Simulation summary

At the vdW-DF2 level, Fe2NiW (P4/mmm) (remark: doubtful: it includes the strain energy of another functional's geometry) shows an E_mix (ref. Fe3W and Ni3W, both Pm-3m) of -80.30 meV/atom.